Q: What does r²SCAN+rVV10 give for the reaction [CH3O3S]* + Ru(tmm)(CO)3 → [CH3O3S]Ru(tmm)(CO)2* + CO (Ru(tmm)(CO)3 = tricarbonyl(trimethylenemethane)ruthenium) at a full inhibitor layer of methanesulfonic acid (bound by MeSO3H + OH* → CH3SO3* + H2O; 3.4 per nm²), less one molecule per cell, on amorphous SiO2 surface with an OH density of 4.1 nm⁻² (simulation cell cross-section 1.45 nm²) (remark: not checked against measurements; an unconfirmed saddle; one patch of a glass that a learned potential made; the slab has a lower form)?
A: The TS energy relative to separated reactants is 1.25 eV and the activation energy from the adsorbed state is 2.09 eV.